Simulation summary

RuPt (P4/mmm), (110) surface, 5.7 Å film / GGA-PBEsol / surface energy 2.76 J/m2